Computed values

crystal; symmetry; system; theory; remark; result
hydroxylated monoclinic HfO2(-111), with 2.3 terminal OH and 2.3 bridging OH per nm²; -; "surface O atom (bonded to H and Hf, and to B of the adsorbate; 0.2 Å above the adsorbate-free surface's top heavy atom) beside reacted B2H6 (rearranged), coverage 0.76 per nm²"; PBEsol ΔSCF on r2SCAN+rVV10 geometries; "its lab check passed, but had no case like this; other products may be lower"; "O 1s XPS peak position on a binding-energy scale zeroed at the adsorbate-free surface's vacuum level and calibrated with one measured line 538.42 eV; O 1s chemical shift referenced to the substrate's own O 1s line 3.07 eV"
hydrogen-terminated silicon (111) with one Si-H bond per top-layer atom; -; etch step (*Si)SiI3 → *SiI + SiI2(g) (SiI2 leaving), simulation box with 1.15 nm² in-plane area; RPBE//r2SCAN+rVV10; r2SCAN+rVV10 missed its lab check on desorption; ΔEr (final state: separated products) 0.53 eV
α-quartz silica; -; interstitial F atom paired with As at the Si position, charge +1, spin 1/2, about C1 symmetry, nucleus: As with 4 O at 1.68 to 1.69 Å, part of the defect, 2.35 Å from the atom with the most spin; r2SCAN on HSE06 geometries; -; "CQ(⁷⁵As) 32.5 MHz; ∫(ρ↑ − ρ↓) dV over the atom's Voronoi cell -0.004 electrons"
solid Cu4(C6H15SSi)4 (C6H15SSi has SMILES CC(C)(C)[Si](C)(C)[S-]); -; molecular crystal, space group P1̄, Z = 2 in the primitive cell; rev-vdW-DF2; -; "mean distance between bonded copper and sulfur atoms 2.170 Å; mean bridged Cu-Cu distance 2.695 Å; closest intermolecular S···H contact 2.78 Å; closest intermolecular C···H contact 2.72 Å; min. intermol. H-H dist. 2.24 Å; min. intermol. Cu-Cu dist. 2.86 Å"
amorphous InGaZnO4 with 6.9 OH per nm²; -; "surface O atom (bonded to H, Ga and In; donating an H bond to O; 2.7 Å below the surface's top heavy atom)"; r2SCAN on r2SCAN+rVV10 geometries; "one small patch, and a learned potential made the glass; the surface is metastable, as it has a lower form"; "Q_Bader of O (ground state) -1.35 e; QTAIM charge of O in the presence of the core hole, including the hole's charge -0.85 e"
gallium nitride; -; interstitial Ni atom, charge +1, spin 1/2, about Cs symmetry, nucleus: N with 1 Ni at 1.92 Å and 4 Ga at 1.93 to 2.10 Å, 1.92 Å from the atom with the most spin; hybrid DFT (HSE06); -; "isotropic ¹⁴N hfcc 3.39 MHz; b(¹⁴N) in A∥ = a + 2b 3.30 MHz; ¹⁴N nuclear quadrupole coupling constant -0.54 MHz; asymmetry of the EFG tensor 0.37; ∫(ρ↑ − ρ↓) dV over the atom's Voronoi cell 0.064 electrons; PAW-sphere s spin population of the atom 0.002 electrons"
Hf-for-Zr substitution at a (011)-plane 90° domain wall with head-to-tail polarization in the Pca2_1 phase of Hf₀.₅Zr₀.₅O₂; -; a twin that exchanges b and c, by the operation (a,c,b), cations ordered in planes that alternate along a, charge 0, defect at (0.5, 0.5, 0) of the non-polar parent's cell, one defect per 75 Å² of wall; HSE06 on r2SCAN+rVV10 geometries; not checked against measurements; "defect–wall interaction energy, with attraction counted as positive -0.004 eV; defect energy offset between the two domains, magnitude 0.001 eV"
bulk hcp Zr; -; stress-free; r2SCAN+rVV10; not checked against measurements; "lattice constant a 3.236 Å; lattice constant c 5.140 Å"
β-Ga2O3; C2/m; Mg on Ga's site next to interstitial Ga, charge +2, on the Ga site with 4 O at 1.84 to 1.87 Å and the Ga site with 6 O at 1.94 to 2.07 Å, atom: Ga with 4 O at 1.76 to 1.89 Å and 1 Mg at 2.55 Å, part of the defect; DFT (r2SCAN); -; QTAIM atomic charge of Ga in the ground state 1.83 e
amorphous Ta₂O₅ surface with an OH density of 4.7 nm⁻²; -; "reaction [C6H6N]* + MoCl5 → Cl* + [C6H6N]MoCl4* at a full inhibitor layer of aniline (bound by aniline + OH* → C6H6N* + H2O; 3.9 per nm²), 1.27 nm² of surface per supercell"; r2SCAN+rVV10; "not checked against measurements; in the adsorbed product the ligand only bridges to the surface; one patch of a glass that a learned potential made; the slab has a lower form"; energy change of reaction from isolated reactants to adsorbed products -0.72 eV
cleavage of the AlCl–Cl bond in gas-phase AlCl₂; -; -; r2SCAN-D4//ωB97X-D3(BJ); not checked against measurements; bond dissociation energy at 0 K 3.33 eV
2H-molybdenum diselenide; P6₃/mmc, hexagonal; interstitial Ru atom; hybrid DFT (HSE06); "a lower state may be missing; less sure for a partly filled d or f shell; a charge may not be stable; this method missed its lab check"; "ε(2+/+) − Ev 0.46 eV; Ec − ε(2+/+) 0.95 eV; ε(+/0) − Ev 0.60 eV; Ec − ε(+/0) 0.82 eV; ε(-/2-) − Ev 1.23 eV; Ec − ε(-/2-) 0.19 eV"
3C-SiC (F-43m) with As on 1.56% of the C sites (7.6×10²⁰ cm⁻³); -; periodic array of neutral dopants, at the undoped r2SCAN lattice, no spin-orbit coupling; LAK on r2SCAN geometries; not checked against measurements; "energy of the lowest split conduction-band-edge level in the doped crystal relative to the undoped edge -0.273 eV; spectral weight of the lowest CBM-derived level 32 %; dopant-induced shift of the second-lowest CBM sublevel 0.000 eV; spectral weight of the first excited sublevel of the split conduction band minimum (CBM) 66 %"
tetragonal lead titanate; -; interstitial F atom, at the chemical-potential limit giving the lowest formation energy, Δμ(F) = -3.05 eV (elemental reference); r2SCAN with HSE06 band edges; "a lower state may be missing; not checked against measurements"; "defect formation energy ΔHD,q (q = +3, EF = EV) 1.79 eV; defect formation energy ΔHD,q (q = -1, EF = EV) 3.47 eV; formation energy (EF = Eg/2) 1.94 eV"
gas-phase reaction SbH2(nPr) → SbH2 + nPr; -; -; ωB97M-V//PBE0-D3(BJ); -; "BDE_298 225.7 kJ mol⁻¹; reaction Gibbs energy, ΔrG, at T = 298 K and p = 1 bar 173 kJ mol⁻¹; reaction Gibbs energy, ΔrG, at T = 500 K and p = 1 bar 137 kJ mol⁻¹; reaction Gibbs energy, ΔrG, at T = 700 K and p = 1 bar 101 kJ mol⁻¹"
Ta₃B₄; Immm, orthorhombic; -; r2SCAN+rVV10//rev-vdW-DF2; not checked against measurements; formation energy -0.84 eV per atom
gas-phase dissociative electron attachment e⁻ + ZrCl3(NHtBu) → ZrCl3 + NHtBu⁻; -; -; B2GP-PLYP-D3(BJ)//ωB97X-D3(BJ); not checked against measurements; 0 K thermochemical threshold energy 3.58 eV
reaction C2H6* → 2 CH3* on Ni-terminated δ-Ni2Si(100) (axes b < a < c); -; -; harmonic transition-state theory on RPBE//rev-vdW-DF2; -; "decadic logarithm of the forward rate coefficient in s⁻¹ at 200 °C -9.4; decadic logarithm of the forward rate coefficient in s⁻¹ at 300 °C -5.6; decadic logarithm of the forward rate coefficient in s⁻¹ at 400 °C -3.0; common logarithm of the rate constant of the back reaction in s⁻¹ per site, at 300 °C and unit coverages -0.1; log10 of the reactive sticking probability at 300 °C -21.3"
monoclinic zirconia; -; interstitial H atom paired with Si at the Zr position, charge +1, atom: Si with 4 O at 1.62 to 1.69 Å, part of the defect; HSE06 ΔSCF on r2SCAN geometries; "such values missed their lab check; the frozen core may make Si's shifts 10 to 20% too large"; ΔEB(Si 2p) relative to Si_Zr (q = 0) -0.12 eV
clean (111) facet of Pt; -; reaction Mo(C6H6)2 → C12H11Mo* + H* (by C-H scission), surface cell area 1.07 nm², p = 10 Pa; transition-state theory on optB88-vdW//r2SCAN+rVV10; "r2SCAN+rVV10 missed its lab check on sticking probabilities; crowded by its periodic images; its electronic state is in doubt; the adsorbed molecule has a nearly broken bond"; "Ea(from adsorbed state, 250 °C) in the Arrhenius rate law 1.30 eV; log10 of the rate constant from the adsorbed state in s⁻¹ at 250 °C 1.4"
gas-phase reaction IrCp(CO)(N2) → IrCp(N2) + CO; -; -; a collision-limit estimate on CCSD(T)//PBE0-D3(BJ); not checked against measurements; "log10 of an upper bound on the high-pressure rate constant in s⁻¹ at 200 °C -11.2; log10 of an upper bound on the high-pressure rate constant in s⁻¹ at 300 °C -6.0; log10 of an upper bound on the high-pressure rate constant in s⁻¹ at 400 °C -2.4"
one Cl atom replacing one O atom in amorphous In-Ga-Zn oxide (In:Ga:Zn atomic ratio 2:1:1); -; charge +1, as a chloride ion, with Cl bonded to Ga at 2.30 Å, Zn at 2.40 Å, Ga at 2.45 Å; DFT (r2SCAN); a learned potential made the glass; "highest local vibrational mode frequency of the defect (harmonic, frozen host) 307 cm^-1; q_Bader of that Cl -0.64 e"
unsupported (010) nanosheet comprising 5 cationic layers of orthorhombic Pca21-Hf₀.₅Zr₀.₅O₂; -; adsorbate-free, polar along c, Hf and Zr ordered in alternate layers; r2SCAN+rVV10; not checked against measurements; "mean metal–ligand bond distance ⟨d⟩ in metal layer 1 numbered from the termination with the higher vacuum level 2.055 Å; mean metal–ligand bond distance ⟨d⟩ in metal layer 2 numbered from the termination with the higher vacuum level 2.154 Å; mean metal–ligand bond distance ⟨d⟩ in metal layer 3 numbered from the termination with the higher vacuum level 2.145 Å; mean metal–ligand bond distance ⟨d⟩ in metal layer 4 numbered from the termination with the higher vacuum level 2.138 Å; mean metal–ligand bond distance ⟨d⟩ in metal layer 5 numbered from the termination with the higher vacuum level 2.080 Å"
gallium phosphide; -; interstitial Mg atom, 1×10²⁰ cm⁻³ of defects in the +2 charge state, neglecting phonon-carrier scattering; HSE06 (partly with r2SCAN force constants) + T-matrix and Boltzmann transport; "the same calculation in r2SCAN missed its lab check on dopants that give free carriers; the defect's scattering is probably a little low"; "kL (T = 200 K) 92.2 W/(m·K); kL (T = 400 K) 48.6 W/(m·K); kL (T = 600 K) 33.3 W/(m·K)"
La doping on the Hf site in an amorphous HfO₂ capacitor stack with Ru(0001) electrodes on both sides; -; interface #1, 2.6 Å from the electrode's outermost atomic layer, first shell of 5 O and 3 Ru, 10.5×10¹³/cm²; hybrid DFT (HSE06); "one site in one model; run without spin"; "defect-induced gain in Bader electrons of the electrode -0.37; net Bader charge of the La atom 2.06 e"
Ta substituting for one Si atom at a depth of 0.6 Å in Co/Si-terminated CoSi(100); -; -; rev-vdW-DF2; this method missed its lab check on pure metals; impurity segregation energy, E(this site) − E(same site type 4.4 Å deep) -0.41 eV
gas-phase reaction AlI3 + H2O → AlI2(OH) + HI; -; -; r2SCAN-D4//PBE0-D3(BJ); not checked against measurements; enthalpy of reaction at 298 K 5.9 kJ mol⁻¹
RuAl (CsCl prototype), Σ5 (310)[001] symmetric tilt GB, S on Ru site; -; 1 solute atom per 0.84 nm²; DFT (r2SCAN); not checked against measurements; "Rice-Wang strengthening energy per solute atom (positive = strengthening, negative = embrittling), solute in its most stable site on either fracture surface -2.01 eV; ΔW_sep (solute at its lowest-energy fracture-surface site) -0.38 J/m^2; free-surface segregation energy ΔE_seg^FS in RuAl, relative to the solute on a substitutional bulk site, for the most stable site on either fracture surface (negative = segregation favored) -4.54 eV"
Re at the coincidence interface of Mo(110) with bcc Ta(110); -; one solute atom per 0.63 nm², matched at 9:8 surface cells, rotated by 19.5°, Ta strained by 1.1% and 1.1%; DFT (r2SCAN); "this method missed its lab check; an idealized interface, with no sites tried inside the Ta; an atom of the conductor has entered the other material"; "Δ(2γ_int) per solute atom in the Rice-Wang model, solute on the Mo fracture surface (negative = embrittling) 0.31 eV; W_sep(segregated) − W_sep(clean), solute on the Mo free surface 0.08 J/m^2"
HF-induced Si–C bond scission in Si(OH)₃–CH₃ (low-k OSG cluster model) in water; -; associative attack at 1 molar etchant, with 3 more water molecules included explicitly; B3LYP-D4/C-PCM; this method missed its lab check; Gibbs free energy at 25 °C of the upper point relative to the lower point (points taken from the ωB97M-V barrier) 183.2 kJ mol⁻¹
Cu adsorbed on free-standing single-layer 2H-MoS₂; -; -; rev-vdW-DF2; -; thermodynamically stable charge state with the Fermi level at mid-gap 1 e
H-terminated Si₀.₅Ge₀.₅(100)-(2×1) (one H per dimer atom); -; Mo(CO)6 adsorbed, 1.22 nm² of surface per supercell; ωB97M-V//r2SCAN+rVV10; "not checked against measurements; one random arrangement of the alloy"; molecular adsorption energy, E(surface + molecule) − E(surface) − E(molecule) -0.52 eV